Crystal; Space group; System; Theory; Unrelaxed formation energy [eV]
YGa2; P6/mmm; neutral Y vacancy, Y-rich; r2SCAN; 4.12